Calculations on BaPr2ZnO5 (I4/mcm) with r2SCAN yield an elastic stiffness constant C11 of 206 GPa, an elastic stiffness constant C12 of 92.0 GPa, an elastic stiffness constant C13 of 76.0 GPa, an elastic stiffness constant C33 of 227 GPa, an elastic stiffness constant C44 of 66.4 GPa and an elastic stiffness constant C66 of 70.1 GPa.

Calculations on monoclinic GeVTe6 (C2/m) with r2SCAN+rVV10 yield a pressure derivative of the band gap of -100 meV/GPa, a calculated dE_g/d ln V of 2.21 eV, a calculated volume deformation potential of the minimum direct band gap of 1.11 eV, a fractional change in magnetic moment per fractional change in volume of 0.63 and a bulk modulus under hydrostatic loading of 22.1 GPa.

Calculations on CrCo3Ni (P-1) with r2SCAN yield a number of 3d electrons per chromium atom in filled states of 5.1, an occupied Cr 3d band centre relative to EF of -2.81 eV, a number of 3d electrons per cobalt atom in filled states of 7.8, an occupied Co 3d band centre relative to EF of -2.77 eV, a number of 3d electrons per nickel atom in filled states of 8.8 and an occupied Ni 3d band centre relative to EF of -2.41 eV.

With r2SCAN, we obtain for monoclinic EuHfSi2O7 (C2) an EFG tensor eigenvalue Vzz for Eu of 27.3 ×10²¹ V/m², a Eu quadrupolar asymmetry parameter ηQ of 0.65, an absolute value of the nuclear quadrupole coupling constant of europium of 596 MHz, a highest Eu NQR frequency of 167 MHz, an EFG tensor eigenvalue Vzz for Hf of -14.7 ×10²¹ V/m² and a Hf quadrupolar asymmetry parameter ηQ of 0.35.

With r2SCAN+rVV10, we obtain for orthorhombic Fr2P3 (Fmmm) a ΔEf of -0.56 eV atom⁻¹.

Calculations on C11b MoGe2 with r2SCAN (remark: metallic, and in good metals electrons carry most of the heat) yield an electronic contribution to the thermal conductivity at 300 K (Wiedemann–Franz law) of 27 W m⁻¹ K⁻¹, a bulk/shear modulus ratio of 1.17, a longitudinal elastic wave velocity (vl) of 6.54 km s⁻¹, a transverse sound velocity of 4.13 km s⁻¹, a mean acoustic wave velocity of 4.55 km s⁻¹, a Debye temp. of 549 K and a lower limit of lattice thermal conductivity of 1.4 W m⁻¹ K⁻¹.

Calculations on cubic Nb6CuGa (Pm-3) with r2SCAN yield a compression modulus of 175 GPa.

With r2SCAN, we obtain for orthorhombic PuGa (Immm) an EFG tensor eigenvalue Vzz for Ga of -4.82 ×10²¹ V/m², a Ga quadrupolar asymmetry parameter ηQ of 0.44, an absolute value of the nuclear quadrupole coupling constant of gallium of 19.9 MHz and a highest Ga NQR frequency of 10.3 MHz.